DFT results

When a pair of neutral Ar and Xe atoms in vacuum (lowest-energy state found, with respect to the isolated atoms) is calculated with scalar-relativistic MP2 (remark: the same calculation in r2SCAN missed its lab check on noble gases' repulsion below 80 eV), the energy relative to the separated atoms at R = 2.6 Å is 1.376 eV, the energy relative to the separated atoms at R = 2.8 Å is 0.685 eV, the energy relative to the separated atoms at R = 3 Å is 0.321 eV, the energy relative to the separated atoms at R = 3.25 Å is 0.106 eV, the energy relative to the separated atoms at R = 3.5 Å is 0.020 eV and the energy relative to the separated atoms at R = 3.75 Å is -0.010 eV.
We ran scalar-relativistic MP2 on a pair of neutral Ti and Re atoms in vacuum (lowest-energy state found, with respect to the isolated atoms) (remark: not checked against measurements) and found that its energy relative to the separated atoms at R = 0.4 Å is 4216.0 eV, its energy relative to the separated atoms at R = 0.45 Å is 2942.1 eV, its energy relative to the separated atoms at R = 0.5 Å is 2106.8 eV, its energy relative to the separated atoms at R = 0.6 Å is 1149.4 eV, its energy relative to the separated atoms at R = 0.7 Å is 647.8 eV and its energy relative to the separated atoms at R = 0.8 Å is 366.7 eV.
We ran scalar-relativistic LDA on a pair of neutral Ca and Cs atoms in vacuum (lowest-energy state found, with respect to the isolated atoms) (remark: not checked against measurements) and found that its energy relative to the separated atoms at R = 0.6 Å is 1048.8 eV, its energy relative to the separated atoms at R = 0.7 Å is 631.0 eV, its energy relative to the separated atoms at R = 0.8 Å is 406.9 eV, its energy relative to the separated atoms at R = 0.9 Å is 275.7 eV, its energy relative to the separated atoms at R = 1 Å is 190.9 eV and its energy relative to the separated atoms at R = 1.1 Å is 131.8 eV.
When a pair of neutral Ti and Ta atoms in vacuum (lowest-energy state found, with respect to the isolated atoms) is calculated with scalar-relativistic LDA (remark: not checked against measurements), the energy relative to the separated atoms at R = 0.7 Å is 623.3 eV, the energy relative to the separated atoms at R = 0.8 Å is 357.1 eV and the energy relative to the separated atoms at R = 0.9 Å is 207.7 eV.